| compound | system | functional | remark | mean CN_eff(Ce) | mean Ce–ligand bond length [Å] | average Bader effective charge of Ce [e] | mean change in the vectors of bonds distant from the dopant sites [Å] |
|---|---|---|---|---|---|---|---|
| freestanding Hf0.5Zr0.5O2 membrane with (001) faces and 6 cation layers, derived from the monoclinic P21/c polymorph | Hf and Zr in alternate planes, 2×1 cell, bare, doped with 1 Ce for Hf per 53 Å² cell, dopants in the outermost cation layer at the face with the lower vacuum level before doping | r2SCAN+rVV10 | not checked against measurements | 4.3 | 2.180 | 2.35 | 0.00 |